DFT results

optB88-vdW gives a neutral Ba-on-Sr antisite (Ba(Sr)) in Ba2SrAg2 [P4/mbm, tetragonal] (pure-element reservoirs, 30-atom supercell) (remark: doubtful: it includes the strain energy of another functional's geometry) a defect formation energy of 0.07 eV.

MACE-MPA-0 (machine-learned potential) gives a neutral Y vacancy (14-fold site) in Y6NiIn2 [P-62m] (27-atom cell, from the pure elements) a defect formation energy of 1.85 eV.

HSE06 predicts that a neutral vacant Zr site (Va(Zr)) (next to 2 C and 4 N) in Hf6Zr2CN7 [Pmmm, orthorhombic] (pure-element reservoirs, 32-atom supercell) (remark: doubtful: it includes the strain energy of another functional's geometry) has a defect formation energy of 3.77 eV.

r²SCAN predicts that a neutral vacant S site (Va(S)) (site 2 of 7) in a sheet of ordered HfS1.75Se0.25 (pure-element reservoirs, 36-atom supercell) (remark: doubtful: it includes the strain energy of another functional's geometry) has a defect formation energy of 4.03 eV.

PBEsol predicts that a neutral vacant Ti site (Va(Ti)) (14-fold site) in Ti3W [Cmcm, orthorhombic] (in the tungsten-rich limit, using a cell of 32 atoms) has a defect formation energy of 2.00 eV.

MACE-MPA-0 (machine-learned potential) gives a neutral vacant Mg site (Va(Mg)) in ordered Ba0.5Sr0.5Mg2 [F-43m, cubic] (pure-element reservoirs, 24-atom supercell) a defect formation energy of 0.82 eV.

HSE06 predicts that a neutral vacant Rh site (Va(Rh)) in LaRh2Zn3 [P6/mmm, hexagonal] (pure-element reservoirs, 36-atom supercell) (remark: doubtful: it includes the strain energy of another functional's geometry) has a defect formation energy of 1.66 eV.

PBEsol gives a neutral vacant Cd site (Va(Cd)) (site 3 of 4) in PbCd7S8 [Amm2, orthorhombic] (pure-element reservoirs, 32-atom supercell) a defect formation energy of 2.57 eV.

SevenNet-0 (machine-learned potential) gives a neutral Se-on-S antisite (Se(S)) in ordered PbS0.25Se0.5Te0.25 [P2/m, monoclinic] (pure-element reservoirs, 32-atom supercell) a defect formation energy of -0.18 eV.

PBEsol gives a neutral Pd-on-Ga antisite in SrMgPd2Ga [I-4m2] (25-atom cell, from the pure elements) a defect formation energy of 0.40 eV.

r2SCAN+rVV10 predicts that a neutral Pt-on-Sc antisite (Pt(Sc)) in ScPt3Al2 [P63/mmc, hexagonal] (pure-element reservoirs, 48-atom supercell) (remark: doubtful) has a defect formation energy of 3.42 eV.

r²SCAN predicts that a neutral Al-on-P antisite (site 3 of 4) in In5AlP6 [Pmm2] (24-atom cell, from the pure elements) has a defect formation energy of 2.98 eV.

MACE-MPA-0 (machine-learned potential) predicts that a neutral vacant Ru site (Va(Ru)) in ordered Ta0.5Nb0.5Ru2Co [P4/mmm, tetragonal] (pure-element reservoirs, 32-atom supercell) has a defect formation energy of 1.76 eV.

optB86b-vdW gives neutral C in an interstitial position (C(i)) in In3Sn [Pm-3m, cubic] (in the indium-rich limit, using a cell of 32 atoms) (remark: doubtful: it includes the strain energy of another functional's geometry) a defect formation energy of 2.76 eV.

r²SCAN gives a neutral C interstitial (C(i)) in Zr2Nb2C3 [R3m, rhombohedral] (pure-element reservoirs, 28-atom supercell) a defect formation energy of -2.38 eV.

HSE06 gives a neutral La vacancy in SrLaPt2P2 [P63/mmc] (36-atom cell, from the pure elements) (remark: doubtful: it includes the strain energy of another functional's geometry) a defect formation energy of 5.72 eV.

r²SCAN gives a neutral vacant Ni site (Va(Ni)) in ScCo2NiC [P4/mmm, tetragonal] (pure-element reservoirs, 30-atom supercell) a defect formation energy of 0.07 eV.

PBEsol gives a neutral Se vacancy (site 1 of 3) in SrAg2SiSSe3 [P1] (32-atom cell, from the pure elements) a defect formation energy of 1.68 eV.

SevenNet-l3i5 (machine-learned potential) predicts that a neutral vacant Zn site (Va(Zn)) (site 3 of 3) in Ba2Pt3PdZn4 [P-4m2, tetragonal] (pure-element reservoirs, 30-atom supercell) has a defect formation energy of 0.74 eV.

optPBE-vdW gives a neutral Au interstitial (Au(i)) in La2AuGe [P4/mmm, tetragonal] (pure-element reservoirs, 32-atom supercell) (remark: doubtful: it includes the strain energy of another functional's geometry) a defect formation energy of 1.14 eV.

PBEsol predicts that a neutral vacant Ti site (Va(Ti)) (site 4 of 4) in Ti4Cu3Al [P4mm, tetragonal] (pure-element reservoirs, 32-atom supercell) has a defect formation energy of 2.66 eV.

SevenNet-0+D3(BJ) (machine-learned potential) predicts that a neutral Al-on-Ga antisite (site 2 of 3) in Ga6AlAs7 [C2] (56-atom cell, from the pure elements) has a defect formation energy of -0.27 eV.

HSE06 predicts that a neutral vacant Ra site (Va(Ra)) in Ra2MgF6 [I4/mmm, tetragonal] (pure-element reservoirs, 45-atom supercell) (remark: doubtful: it includes the strain energy of another functional's geometry) has a defect formation energy of 14.53 eV.

r²SCAN predicts that a neutral vacant Na site (Va(Na)) in K2NaFeF6 [Fm-3m, cubic] (pure-element reservoirs, 40-atom supercell) (remark: doubtful) has a defect formation energy of 5.67 eV.

HSE06 gives a neutral Mo vacancy (site 1 of 5) in TaWMo14 [P4/mmm] (32-atom cell, from the pure elements) (remark: doubtful: it includes the strain energy of another functional's geometry) a defect formation energy of 4.27 eV.

SevenNet-0 (machine-learned potential) gives neutral H in an interstitial position (H(i)) in SrMg2Rh2 [I4/mmm, tetragonal] (pure-element reservoirs, 25-atom supercell) a defect formation energy of -0.68 eV.

r2SCAN+SOC predicts that a neutral vacant N site (Va(N)) (site 2 of 3) in HfTi5C3N3 [P4mm, tetragonal] (pure-element reservoirs, 48-atom supercell) has a defect formation energy of 3.05 eV.

PET-OMat-S (machine-learned potential) predicts that a neutral Rh vacancy in Mg2HfZrRh4 [P4/mmm] (32-atom cell, from the pure elements) has a defect formation energy of 2.33 eV.

PBEsol predicts that a neutral vacant In site (Va(In)) in RhPd2In4 [I4/mmm, tetragonal] (pure-element reservoirs, 28-atom supercell) has a defect formation energy of 1.30 eV.

PBEsol gives a neutral vacant Th site (Va(Th)) in ThIr2Ge2 [P4/nmm, tetragonal] (pure-element reservoirs, 40-atom supercell) a defect formation energy of 4.88 eV.

r²SCAN gives a neutral Yb-on-Cd antisite (Yb(Cd)) (6-fold site) in C14 Laves phase YbCd2 (in the ytterbium-rich limit, using a cell of 36 atoms) a defect formation energy of 0.38 eV.

PBEsol gives a neutral Bi interstitial (Bi(i)) in NBT (NaBiTi2O6) [P4mm, tetragonal] (pure-element reservoirs, 30-atom supercell) a defect formation energy of 4.70 eV.